Compound & Symmetry & Case & Theory & Result \\
\hline
YSc3In2N6 & P2/m, #10 & point defect C_{N} (next to 4 In and 2 Sc), 1 out of 12 & r2SCAN & total spin magnetic moment of the cell 1 Bohr magnetons; maximum local spin moment 0.269 Bohr magnetons \\
TaNbCN & R-3m & W substituting for Nb, 1 in 8 & PBEsol & substitutional energy 1.9 eV \\